{"formula": "In5PAs4(001) surface", "sg": "I4/mmm", "case": "14.0 Å thick", "xc": "r2SCAN", "work function [eV]": 4.7}
{"formula": "Ti3Si", "sg": "Cmcm", "case": "arsenic dopant on a silicon site (AsSi), 1 out of 8", "xc": "OFR2", "remark": "doubtful: it includes the strain energy of another functional's geometry", "substitution energy [eV]": -0.5}
{"formula": "CdGePAs(010) surface", "sg": "Cc", "case": "16.5 Å thick", "xc": "HSEsol", "ionization potential [eV]": 5.6}
{"formula": "Al3Cu8", "sg": "C2/m", "xc": "PBEsol", "N(E) within ~0.4 eV of E_F [states/eV per atom]": 0.276}
{"formula": "Cr2FeS4(010) surface", "sg": "C2/m", "case": "6.2 Å thick", "xc": "MACE-MPA-0 (machine-learned potential)", "surface energy [J m⁻²]": 0.5}
{"formula": "CdAg2SiSe2Te2(110) surface", "sg": "Fmm2", "case": "15.1 Å thick", "xc": "SevenNet-0 (machine-learned potential)", "surface energy [J m⁻²]": 0.2}
{"formula": "CuNiYLa(010) surface", "sg": "Amm2", "case": "5.6 Å thick", "xc": "HSE06", "theoretical E_g [eV]": 0.0}
{"formula": "PtFe2(001) surface", "sg": "I41/amd", "case": "5.6 Å thick", "xc": "EV93", "magnetic moment [μB/atom]": 2.1}
{"formula": "SiTe2", "case": "neutral tellurium-site vacancy (VTe) (site 2 of 2) in a sheet, 24 atoms/cell", "xc": "LDA", "ionization potential [eV]": 5.3}
{"formula": "H3OBr", "sg": "R3m", "case": "sheet, thickness 1 layer", "xc": "r2SCAN+D3(BJ)", "cleaving energy [J m⁻²]": 0.2}
{"formula": "NaCsC2", "sg": "Pbcm", "case": "nitrogen dopant on a carbon site (NC) (5-fold site), 1 out of 16", "xc": "LDA", "remark": "doubtful", "total spin moment m_s of the cell [μB]": 0.000, "maximum local spin moment [μB]": 0.000}
{"formula": "Al6Ir5(001) surface", "sg": "Immm", "case": "12.7 Å thick", "xc": "HSE06", "work function [eV]": 4.8}
{"formula": "RuBa2O2Se2", "sg": "C2/m", "xc": "AM05", "remark": "doubtful: it includes the strain energy of another functional's geometry", "formation energy per atom [eV/atom]": -1.7}
{"formula": "VMg2I6", "sg": "P-31m", "xc": "HSE06+D3", "volume [Å3/atom]": 35}
{"formula": "Pd2B", "sg": "Pnnm", "case": "(110) surface, 6.9 Å film", "xc": "HSE06", "N(E) within ~0.2 eV of E_F [states/eV per atom]": 0.255}
{"formula": "ZnTe", "sg": "F-43m", "case": "phosphorus dopant on a zinc site (PZn), 1 out of 16", "xc": "GAM", "remark": "doubtful: the cell's symmetry or starting geometry may have kept it from a lower structure", "substitution energy [eV]": 3.2}
{"formula": "Ir2Co3Ag", "sg": "P3m1", "case": "(11-20) surface, 8.0 Å film", "xc": "PBEsol", "N(E) within ~0.2 eV of E_F [states/eV per atom]": 1.199, "spin polarization near the Fermi level [%]": -25.63, "maximum local spin moment [μB]": 1.940}
{"formula": "Al5NiCo", "sg": "Cm", "xc": "SOGGA11", "magnetic moment [μB/atom]": 0.1}
{"formula": "TiMnF6", "sg": "Fm-3m", "xc": "r2SCAN", "maximum local spin moment [μB]": 4.404}
{"formula": "HgTeCl", "case": "neutral chlorine-site vacancy (VCl) in a sheet, 36-atom supercell, elemental reference states", "xc": "PBEsol", "defect formation energy [eV]": 2.4}
{"formula": "Ca3Mg2Au3", "sg": "P-31m", "case": "neutral Ca-on-Au antisite, 48-atom cell, from the pure elements", "xc": "PBEsol", "defect formation energy [eV]": 2.4}
{"formula": "Au3Sn3Bi2Sb", "sg": "P1", "xc": "vdW-DF2", "remark": "doubtful: it includes the strain energy of another functional's geometry", "formation energy per atom [eV/atom]": 0.1}
{"formula": "Pt5Co(010) surface", "sg": "Cmmm", "case": "17.4 Å thick", "xc": "LDA", "theoretical E_g [eV]": 0.0}
{"formula": "Y4SiPTe2", "sg": "P2/m", "case": "In substituting for Si, 1 in 4", "xc": "HSE06", "substitution energy [eV]": 1.7}